Within r²SCAN on HSE06 geometries, an Al–F defect pair (Al_{Si}–F_{i}) in 4H-CSi (4H polytype, charge -1, spin 1/2, on the hexagonal site of Si, about C1 symmetry, nucleus: C with 4 Si at 1.87 to 1.89 Å, 2.81 Å from the atom with the most spin) (remark: this charge is never the stable one) is found to have a spin density integrated over the atom's Voronoi cell of 0.059 electrons.